[r2SCAN+rVV10] tetragonal (P42/nmc) Hf0.5Zr0.5O2 with La on 12.5% of the cation sites and Nb on 12.5% of the cation sites, stress-free, one quasi-random Hf12Zr12La4Nb4O64 cell (remark: not checked against measurements): shortest edge of the pseudocubic cell = 5.148 Å, middle edge of the pseudocubic cell = 5.155 Å, longest edge of the pseudocubic cell = 5.233 Å
[DFT (r2SCAN)] O6Pb2TiZr (R3m, No. 160), P dopant on a Pb site, lattice site of multiplicity 3 and Wyckoff letter a, bonded to 9 O, bond lengths averaging 2.77 Å (remark: this charge state isn't settled): distance from the P atom to its nearest neighbour, O (charge -1) = 1.68 Å, displacement of the P atom from the lattice site (charge -1) = 1.07 Å